DFT results

[HSE06] an adatom of S on free-standing monolayer 2H-WSe2 (remark: the same atoms are lower as another defect; such sites, shapes and spins missed their lab check): S atom height h relative to the outer atomic plane of the sheet at charge -1 = 2.21 Å, Bader partial charge on the S atom, cell charge -1 = -0.55 e